formula	system	method	remark	result
one B atom on free-standing monolayer h-BN with a four-atom hole (one N and its three neighbours) whose 6 rim atoms each carry one H	where it lands	r2SCAN+rVV10	bonds of the sheet break open	total m_spin 1 μB
V_O+NH defect near the interface of a-Al2O3 on β-Ga2O3(-201)	at a depth of 1.1 Å in amorphous Al2O3 from interface 1	HSE06	one site in one model; the passivant doesn't stay bonded at the defect	net spin polarization N↑ − N↓ in charge state +4 0.00 μB
one F atom on free-standing graphene with a four-atom hole (one C and its three neighbours) whose 6 rim atoms each carry one H	at the transition state for passing through	r2SCAN+rVV10	-	total m_spin 1 μB
O vacancy near the interface of amorphous SiO2 on single-layer MoS2	5.5 Å from interface 2 in a-SiO2, coordinated by 2 Si	HSE06+D3(BJ)	one site in one model	net spin polarization N↑ − N↓ in charge state 0 0.00 μB; d_min(Si–Si) across the vacancy, q = 0 2.34 angstrom
Si vacancy near the interface of pseudomorphic Ge on Si(001)	4.8 Å into Si from interface 1, 4-fold Si-coordinated site	HSE06	one site in one model	net spin polarization N↑ − N↓ in charge state 0 0.00 μB; d_min(Si–Si) across the vacancy, q = 0 2.94 angstrom
one N atom on free-standing graphene with a six-atom hole (one ring) whose 6 rim atoms are replaced by O	where it lands	rev-vdW-DF2 on r2SCAN+rVV10 geometries	bonds of the sheet break open	total m_spin 0.00 μB
V_C near the SiO2/4H-SiC(1-100) interface	0.2 Å into 4H-SiC from interface 1, site bonded to 1 O + 3 Si	HSE06	one site in one model; the defect moves or rebonds away from this site; its rebonding leaves an atom further out short of a bond	net spin polarization N↑ − N↓ in charge state -1 1 μB; shortest O–Si separation across the vacancy, charge state -1 1.69 angstrom; peak single-atom spin from Hirshfeld population analysis, on Si, in the -1 charge state 0.28 μB
Si vacancy with added 2 H near the interface of HfO2/SiO2 on Si(001)	3.0 Å beneath the top (001) surface of Si in contact with SiO2, interface 1	HSE06	one site in one model	net spin polarization N↑ − N↓ in charge state 0 0.00 μB
H interstitial close to the Si(001)/Al2O3 interface	6.3 Å into the amorphous Al2O3 from interface 1, the upper (001) face of Si against Al2O3, bonded to 1 O at charge +1, bonded to 2 Al at charge -1	HSE06	one site in one model; its depth differs with its charge	net spin polarization N↑ − N↓ in charge state -1 0.00 μB; minimum bond length at the H atom (H–Al bond), charge state -1 1.715 angstrom; intrinsic atomic orbital charge, H atom, q = -1 -0.25 e
interstitial O near the interface of Al2O3 on GaN(0001)	5.4 Å into the GaN from interface 2, the N face, (000-1), of GaN against Al2O3, bonded to 4 Ga at charge +2, bonded to 2 Ga + 1 N at charge 0	HSE06	one site in one model; the defect moves or rebonds away from this site	net spin polarization N↑ − N↓ in charge state +1 1 μB; minimum bond length at the O atom (O–Ga bond), charge state +1 2.001 angstrom; intrinsic atomic orbital charge, O atom, q = +1 -0.70 e; peak single-atom spin from Hirshfeld population analysis, on N, in the +1 charge state 0.53 μB
Ga dangling bond (backed by three N) with the Ga replaced by Mg, near the interface of Si3N4 on the polar faces of Al0.25Ga0.75N	in the Al0.25Ga0.75N layer, 0.6 Å from its metal-polar (0001) boundary with Si3N4 (interface 1)	HSE06	one site in one model	net spin polarization N↑ − N↓ in charge state 0 0.00 μB; minimum bond length at the Mg atom (Mg–N bond), charge state 0 1.989 angstrom; intrinsic atomic orbital charge, Mg atom, q = 0 1.63 e
Ga dangling bond with N_3 back-bonding and an added Cl, near the SiO2-on-GaN(1-100) interface	d_int = 0.6 Å (in GaN, from interface #1)	HSE06	one site in one model; the passivant also bonds to other atoms; its depth differs with its charge	net spin polarization N↑ − N↓ in charge state +2 0.00 μB; minimum bond length at the Cl atom (Cl–O bond), charge state +2 1.649 angstrom; intrinsic atomic orbital charge, Cl atom, q = +2 0.43 e
Si vacancy with added H near the interface of amorphous SiO2 on amorphous InGaZnO4	at a depth of 1.8 Å in amorphous SiO2 from interface 1	HSE06	one site in one model	net spin polarization N↑ − N↓ in charge state +1 2 μB; minimum bond length at the H atom (H–O bond), charge state +1 0.957 angstrom; intrinsic atomic orbital charge, H atom, q = +1 0.41 e; peak single-atom spin from Hirshfeld population analysis, on O, in the +1 charge state 1.00 μB
1H-WSe2 monolayer (free-standing) with two nearest-possible Se vacancies on opposite faces, plus one Br atom	as landed	RPBE-D3(0) on r2SCAN+rVV10 geometries	-	total m_spin 1 μB
normal As-As bond with 2 extra F atoms near the Al2O3/In0.5Ga0.5As(001) interface with As termination	in the In0.5Ga0.5As, 1.2 Å away from interface 1 with Al2O3, top (001) face, arsenic termination	HSE06	one site in one model; the passivant doesn't stay bonded at the defect	net spin polarization N↑ − N↓ in charge state +1 1 μB; peak single-atom spin from Hirshfeld population analysis, on As, in the +1 charge state 0.22 μB
SiO2/Si(001) interface (model 3)	Si dangling bond (backed by three Si, a centre of the Pb family) with added O near the interface, Si side of interface 1, d = 0.9 Å	HSE06	one site in one model; the passivant also bonds to other atoms; its rebonding leaves an atom further out short of a bond	net spin polarization N↑ − N↓ in charge state 0 1 μB; minimum bond length at the O atom (O–Si bond), charge state 0 1.640 angstrom; intrinsic atomic orbital charge, O atom, q = 0 -0.89 e; peak single-atom spin from Hirshfeld population analysis, on Si, in the 0 charge state 0.55 μB
Au_Si–H complex near the Si(001)/Si4O5N2 interface	Si side of interface 1, d = 3.4 Å	HSE06	one site in one model	net spin polarization N↑ − N↓ in charge state 0 0.00 μB
interstitial H near the interface of SiO2 on relaxed Si0.75Ge0.25(001)	8.6 Å inside the Si0.75Ge0.25 from interface no. 1, bonded to 2 Si for the +1 charge state, to 1 Si for the -1 charge state	HSE06	one site in one model	net spin polarization N↑ − N↓ in charge state 0 1 μB; minimum bond length at the H atom (H–Si bond), charge state 0 1.629 angstrom; intrinsic atomic orbital charge, H atom, q = 0 -0.11 e; peak single-atom spin from Hirshfeld population analysis, on Si, in the 0 charge state 0.21 μB
one Ne atom on free-standing monolayer 1H-WS2 with a vacancy of one W and three of its S neighbours (cut from the upper face)	in the upper-side physisorption well	r2SCAN+rVV10	the defect has reconstructed, with an atom moved to another site	total m_spin 0.00 μB
an O vacancy with added 2 H near the interface of amorphous SiO2 on β-Ga2O3(-201)	1.0 Å into the β-Ga2O3 from interface 1	HSE06	one site in one model; its depth differs with its charge	net spin polarization N↑ − N↓ in charge state +1 1 μB; peak single-atom spin from Hirshfeld population analysis, on Ga, in the +1 charge state 0.22 μB
near-interface O vacancy with added NH, for a-HfO2 on a-In2O3	at a depth of 2.0 Å in amorphous HfO2 from interface 1	HSE06	one site in one model; the passivant doesn't stay bonded at the defect	net spin polarization N↑ − N↓ in charge state +5 1 μB; peak single-atom spin from Hirshfeld population analysis, on N, in the +5 charge state 0.43 μB
Ga on Hf's site near the interface of amorphous HfO2 on amorphous InGaZn4O7	1.2 Å into the amorphous HfO2 from interface 2, at a site bonded to 6 O	HSE06	one site in one model	net spin polarization N↑ − N↓ in charge state -1 0.00 μB; minimum bond length at the Ga atom (Ga–O bond), charge state -1 1.850 angstrom; intrinsic atomic orbital charge, Ga atom, q = -1 0.98 e
near-interface V_Ga at Al2SiO5/GaN(0001)	in GaN, 1.5 Å from interface 2 (GaN (000-1), N face, against Al2SiO5), 4 N neighbours	HSE06	one site in one model; the defect moves or rebonds away from this site	net spin polarization N↑ − N↓ in charge state +1 0.00 μB; d_min(N–N) across the vacancy, q = +1 1.11 angstrom
Si on Hf's site near the interface of orthorhombic Hf0.5Zr0.5O2(100) on amorphous SiO2	4.5 Å into the orthorhombic Hf0.5Zr0.5O2 from interface 1, at a site bonded to 7 O	HSE06	one site in one model	net spin polarization N↑ − N↓ in charge state -1 1 μB; minimum bond length at the Si atom (Si–O bond), charge state -1 1.677 angstrom; intrinsic atomic orbital charge, Si atom, q = -1 1.26 e; peak single-atom spin from Hirshfeld population analysis, on Si, in the -1 charge state 0.55 μB